First-principles data

O4 Zn2 Zr1 in Pbam | PET-MAD-S 1.6 (machine-learned potential) | lowest optical-branch frequency at the BZ center (negative for an imaginary mode): 54.77 1/cm | mean phonon thermal conductivity κph at a temperature of 300 K: 7.675 W/(m K) | Tr(κL)/3 at 300 K with zero isotopic mass variance: 7.809 W/(m K)
In2 O7 Ti2 in C2/m | HSE | lowest optical-branch frequency at the BZ center (negative for an imaginary mode): 114.5 1/cm
Ga2 In1 N4 Y1 in I-4, biaxially strained by -3.6% in the (001) plane | r²SCAN | lowest optical-branch frequency at the BZ center (negative for an imaginary mode): 139.3 1/cm | ⟨ε∞⟩: 6.279 | orientationally averaged refractive index in the long-wavelength limit: 2.506 | signed birefringence (nε − nω): -0.008
Cd2 Mg1 S6 Zn3 in P1 | r²SCAN | lowest optical-branch frequency at the BZ center (negative for an imaginary mode): 54.62 1/cm | ⟨ε∞⟩: 5.142 | orientationally averaged refractive index in the long-wavelength limit: 2.268
HfWCu in P4/nmm | GGA-PBEsol | lowest optical-branch frequency at the BZ center (negative for an imaginary mode): 76.09 1/cm
Ge1 Ir2 Zn1 in Fm-3m | rev-vdW-DF2 | lowest optical-branch frequency at the BZ center (negative for an imaginary mode): 135.6 1/cm
ordered Ta0.5Nb0.5As0.5P0.5 in Pc, biaxially strained by +0.5% in the (010) plane | GGA-PBEsol | lowest optical-branch frequency at the BZ center (negative for an imaginary mode): 115.6 1/cm
Cu2 S3 Sn1 in Imm2 | MACE-MPA-0 (machine-learned potential) | lowest optical-branch frequency at the BZ center (negative for an imaginary mode): 69.02 1/cm